First-principles data

β-Ga2Se3 (Cc, No. 9), v_Se center, Wyckoff 4a (0.13, 0.41, 0.36), at the chemical potential limit that most favors the defect by r²SCAN with HSE06 band edges => formation energy with the Fermi level at midgap 0.93 eV
rutile SnO2 (P42/mnm, No. 136), Ta_Sn center, in the growth environment that most promotes this defect by r²SCAN with HSE06 band edges (remark: further charges may be stable) => formation energy with the Fermi level at midgap -1.31 eV
hexagonal SrSnSi3O9 (P-6c2, No. 188), Sn_Si center, in the growth environment that most promotes this defect by r²SCAN with HSE06 band edges => formation energy with the Fermi level at midgap 2.17 eV
2H-MoS2 (P63/mmc), Ni on Mo's site, in the growth that favours it most by r²SCAN+rVV10 with HSE06 band edges (remark: The perfect crystal gains by a distortion that a defect or a carrier set off in another calculation, so it is probably unstable at 0 K, and these numbers are for the undistorted form) => formation energy with the Fermi level at midgap 2.97 eV
monoclinic SrGa2Si2O8 (P21/c, No. 14), v_O center, Wyckoff position 4e (0.01, 0.07, 0.31), at the chemical potential limit most favorable to the defect by r²SCAN with HSE06 band edges (remark: further charges may be stable) => formation energy with the Fermi level at midgap 1.41 eV
monoclinic NdEr3S6 (P21/m, No. 11), S_i center, in the growth environment that most promotes this defect by r²SCAN with HSE06 band edges (remark: further charges may be stable) => formation energy with the Fermi level at midgap 1.16 eV
IrTe6Br3 (R-3c), S on Br's site, in equilibrium with the phases into which the crystal would decompose by r²SCAN+rVV10 with HSE06 band edges (remark: further charges may be stable) => formation energy with the Fermi level at midgap 0.61 eV
cubic Zn3BeTe4 (P-43m, No. 215), F_Te center, in the growth environment that most promotes this defect by r²SCAN+rVV10 with HSE06 band edges => formation energy with the Fermi level at midgap 2.73 eV
cubic Zn4Te3Se (P-43m, No. 215), Se_Zn center, in the growth environment that most promotes this defect by r²SCAN+rVV10 with HSE06 band edges => formation energy with the Fermi level at midgap 2.12 eV
monoclinic InSiS3 (C2/m, No. 12), v_S center, Wyckoff 4i, x = 0.43, y = 0, z = 0.74, growth conditions giving the defect its lowest formation energy by r²SCAN+rVV10 with HSE06 band edges (remark: further charges may be stable) => formation energy with the Fermi level at midgap 1.03 eV
cubic Sc3Ga5O12 (Ia-3d, No. 230), N_O center, in the growth environment that most promotes this defect by r²SCAN with HSE06 band edges (remark: further charges may be stable) => formation energy with the Fermi level at midgap 2.21 eV
Ca(OH)Cl (P63mc), interstitial H, in the growth that favours it most by r²SCAN with HSE06 band edges => formation energy with the Fermi level at midgap 1.95 eV
tetragonal MgHgTe2 (I-42d, No. 122), La_Hg center, in the growth environment that most promotes this defect by r²SCAN+rVV10 with HSE06 band edges => formation energy with the Fermi level at midgap 1.47 eV
CuZn2AlSe4 (I-42m), Mg on Al's site, in the growth that favours it most by r²SCAN with HSE06 band edges => formation energy with the Fermi level at midgap 0.14 eV
wurtzite MgSe, Se_i center, in the growth environment that most promotes this defect by r²SCAN+rVV10 with HSE06 band edges => formation energy with the Fermi level at midgap 1.51 eV
monoclinic YBiSe3 (P21/m, No. 11), H_i center, in the growth environment that most promotes this defect by r²SCAN+rVV10 with HSE06 band edges => formation energy with the Fermi level at midgap 1.45 eV